DFT results

1. MgSi (Cmcm, orthorhombic): r2SCAN meta-GGA ρ(300 K) 20 μΩ-cm
2. Pb3CdTeSSe2 (Amm2, orthorhombic): r²SCAN+rVV10+SOC (remark: doubtful: it includes the strain energy of another functional's geometry) formation energy -0.5 eV per atom